Calculated properties

At the r2SCAN on r2SCAN+rVV10 geometries level, a free-standing (110) film of 6 cation layers cut from rutile (P42/mnm) TiO2 (2×1 cell, bare, doped with 2 Al for Ti and 1 O vacancy per 38 Å² cell, dopants in the second cation layer) (remark: not checked against measurements) shows a solution energy (taking up corundum and giving off rutile TiO2) of 0.970 eV per Al and a change in E_vac(dopant side) − E_vac(far side) due to doping of 0.52 eV.